Simulation summary

r2SCAN predicts that β-MoNi4 (+1.5% [110] uniaxial strain) has a unit cell dimension c of 3.494 Å, a mass per unit volume of 9.636 g/cm3, an average nearest-neighbor distance of 2.496 Å, a minimum first-shell coordination distance d_min of Mo of 2.508 Å, a maximum first-shell bond length around molybdenum of 2.567 Å and an average transverse strain of -0.508 %. Measurements on unstrained MoNi4 (D1a, I4/m) find a = 5.73, c = 3.57 Å.
r2SCAN gives RbReO4 [I41/a] (+1% biaxial strain in the (100) plane) a unit cell dimension c of 13.11 Å, a mass per unit volume of 4.905 g/cm3, an average nearest-neighbor distance of 1.929 Å, a minimum first-shell coordination distance d_min of Rb of 2.924 Å and a maximum first-shell bond length around rubidium of 2.998 Å. Experimentally, unstrained RbReO4 (H0_4, I41/a) has a density of 4.99 g/cm³. Experimentally, unstrained RbReO4 (scheelite type, I41/a) has a = 5.805, c = 13.17 Å.